Sc4SnGeN [Cmcm] was studied in r2SCAN, where its D_calc equals 4.717 g/cm³, its nearest-neighbor distance averaged over all atoms equals 2.415 angstrom, its unit cell dimension a equals 6.091 angstrom, its unit-cell edge length b equals 14.61 angstrom, its unit-cell parameter c equals 6.096 angstrom and its mean separation ⟨d⟩ between tin and its 9 closest neighbors equals 3.029 angstrom.